{"formula": "antimony(III) telluride (Sb2Te3)", "case": "recoiling Sb atom, tetradymite structure, bonded to 6 Te, 140-atom cell at 0 K, at r2SCAN+rVV10's lattice, kicked about 3° off [11-20], 43° from pointing at a bonded neighbour, on a line that passes 0.2 Å from the Sb atom 4.3 Å ahead", "xc": "r2SCAN molecular dynamics", "remark": "not checked against measurements", "stored defect energy after relaxation (7.57 eV PKA) [eV]": 2.30, "stored defect energy after relaxation (8.29 eV PKA) [eV]": 2.30}